Computed values

## HfGeSi2O8 (space group Pm), +1.5% biaxial strain in the (010) plane
PET-OMAD-S (machine-learned potential) results
volume: 9.5 Å³/atom